When an O atom (bonded to 1 In, 1 Ga and 2 Zn; 2.66 Å from the defect) at interstitial H (charge +1; as a hydroxyl; nearest metals In at 2.5 Å, Ga at 2.5 Å, Zn at 2.5 Å, In at 2.5 Å and In at 3.0 Å) in amorphous InGaZnO$_4$ is calculated with HSE06 on r²SCAN geometries (remark: such values missed their lab check; a learned potential made the glass), the C_Q(¹⁷O) is -2.08 MHz.